DFT results

Within DFT (PBEsol), the neutral V_F defect (site 1 of 3) in MgAuF5 [#2] (28-atom host supercell) is found to have a mean radial shift ⟨Δr⟩ of the defect's first neighbours (negative if inward) of 0.069 Å and a max. displacement of host atoms of 1.112 Å.
The neutral V_Se defect (site 5 of 5) in ordered Hf0.5Zr0.5Se1.25Te0.75 [#156] (36-atom host supercell) was studied in r2SCAN+D3(BJ), where its mean radial shift ⟨Δr⟩ of the defect's first neighbours (negative if inward) equals 0.332 Å and its max. displacement of host atoms equals 0.344 Å.
The neutral V_Hg defect (next to 1 Se and 3 Te) in Hg2ZnSeTe2 [#156] (24-atom host supercell) was studied in r2SCAN meta-GGA, where its mean radial shift ⟨Δr⟩ of the defect's first neighbours (negative if inward) equals -0.289 Å and its max. displacement of host atoms equals 0.330 Å.
The neutral V_N defect (site 1 of 2) in B5N2PAs2 [#8] (30-atom host supercell) was studied in r2SCAN meta-GGA, where its mean radial shift ⟨Δr⟩ of the defect's first neighbours (negative if inward) equals 0.265 Å and its max. displacement of host atoms equals 0.522 Å.
Within r2SCAN meta-GGA, the neutral V_Si defect (site 6 of 7) in ordered Sn0.1Ge0.2Si0.7 [#1] (30-atom host supercell) is found to have a mean radial shift ⟨Δr⟩ of the defect's first neighbours (negative if inward) of -0.586 Å and a max. displacement of host atoms of 2.146 Å.
Within r2SCAN meta-GGA, a neutral Ru vacancy in Sr2RuGa3 [P63/mmc] (36-atom cell) is found to have a mean radial shift ⟨Δr⟩ of the defect's first neighbours (negative if inward) of 0.104 Å and a max. displacement of host atoms of 0.117 Å.
The neutral Al_Ga defect (site 4 of 4) in InGa4Al2As7 [#160] (42-atom host supercell) was studied in r2SCAN meta-GGA, where its mean radial shift ⟨Δr⟩ of the defect's first neighbours (negative if inward) equals -0.001 Å and its max. displacement of host atoms equals 0.004 Å.
The neutral V_Zn defect (next to 4 Al and 8 Zn) in Zn7Al [#12] (32-atom host supercell) was studied in r2SCAN meta-GGA, where its mean radial shift ⟨Δr⟩ of the defect's first neighbours (negative if inward) equals -0.044 Å and its max. displacement of host atoms equals 0.051 Å.